We ran r²SCAN+rVV10 on monoclinic (P21/c) HfO2 where Ta occupies 6.25% of the cation sites and N occupies 3.12% of the anion sites (fully relaxed Hf30Ta2O62N2 supercell, one special quasi-random structure) (remark: not checked against measurements) and found that its calculated band gap Eg (counting any defect levels) is 4.0 eV.
We ran r²SCAN-D4//ωB97X-D3(BJ) on the gas-phase electron-impact dissociative ionization e + Rh(PF3)2 → Rh(PF3)⁺ + PF3 + 2e (remark: not checked against measurements) and found that its thermodynamic threshold energy at 0 K is 9.58 eV.
When a Ga atom (bonded to 4 O and 1 H; to 4 O without the defect; 1.83 Å from the defect) at interstitial H (charge -1; as H on metal; nearest metals Zn at 1.6 Å, Ga at 1.8 Å, In at 3.0 Å, In at 3.2 Å and Zn at 3.3 Å) in amorphous In-Ga-Zn oxide (In:Ga:Zn = 2:1:1) is calculated with r²SCAN (remark: such values missed their lab check; a learned potential made the glass; usually not the lowest form at this charge), the ⁷¹Ga quadrupole coupling C_Q (eQV_zz/h) is 24.2 MHz and the quadrupolar asymmetry parameter ηQ is 0.74.
When tetragonal Ni12P5 (r2SCAN-optimized geometry) is calculated with r²SCAN, the ballistic-limit conductance per cross-sectional area, current crossing the (001) plane is 0.567 ×10¹⁵ S/m², the ballistic-limit conductance per cross-sectional area, current crossing the (100) plane is 0.426 ×10¹⁵ S/m², the ballistic-limit conductance per cross-sectional area, current crossing the (110) plane is 0.405 ×10¹⁵ S/m², the ballistic-limit conductance per cross-sectional area, current crossing the (101) plane is 0.557 ×10¹⁵ S/m² and the ballistic-limit conductance per cross-sectional area, current crossing the (111) plane is 0.543 ×10¹⁵ S/m².